Simulation summary

Compound	Case	Method	Remark	sum of the two in-plane components of the infrared intensity per cell [km/mol]
Q³ α-cristobalite SiO$_2$(101) surface (4.9 SiOH nm⁻²)	band of the symmetric C-H stretch of CH3 bonded to Si (3 modes per cell) at the reacting site before the step O-SiMe3* + MoO2Cl2 → O-MoO2Cl* + SiMe3Cl (earlier: SiMe3(NMe2) binds at O-H and loses NMe2 as HNMe2), 1.6 nm² cell	PBEsol	not checked against measurements; rough, from few k-points	6.9